With DFT (PBE), we obtain for Sr<sub>4</sub>Fe<sub>2</sub>NiPtO<sub>12</sub> (space group I4/mmm) a magnetic moment of 0.50 Bohr magnetons per atom.

Calculations on the (110) surface of Na<sub>2</sub>PtH<sub>6</sub> (space group Fm-3m) (thickness t = 10.2 Å) with DFT (r2SCAN) yield a slab thickness between the outermost nuclei of 9.934 Å and a shortest interatomic distance of 1.626 Å.

Calculations on the (010) surface of Ta<sub>2</sub>O<sub>5</sub> (ditantalum pentoxide) (space group Cmmm) (thickness t = 19.7 Å) with PBE+rVV10L yield an IP of 5.62 eV.

Calculations on MgCd<sub>3</sub>Zn<sub>4</sub>O<sub>8</sub> (space group P3m1) with DFT (PBEsol) yield an enthalpy of formation of -1.43 eV atom⁻¹.

Calculations on Ta-site Nb (next to 4 Cd, 4 Sc and 4 Ta) in Sc<sub>3</sub>Ta<sub>3</sub>Cd<sub>2</sub> (space group P-4m2) (1-in-12 replacement) with PET-MAD-S 1.6 (machine-learned potential) yield a ΔE<sub>sub</sub> of -0.06 eV.

With DFT (PBEsol), we obtain for the (001) surface of Ta<sub>3</sub>Ge<sub>2</sub>Si<sub>4</sub> (space group C222) (thickness t = 19.9 Å) a work function φ of 4.29 eV.

In experiments on bulk MgO (magnesia, Fm-3m), the band gap is 7.8 eV. With PBE0@PBE, we obtain for the (110) surface of periclase (magnesium monoxide) (thickness t = 10.5 Å) a calculated bandgap of 4.35 eV.

Calculations on the (0001) surface of hexagonal close-packed palladium (thickness t = 11.4 Å) with DFT (r2SCAN) yield a density of states within about 0.2 eV of the Fermi energy of 2.092 states/eV per atom.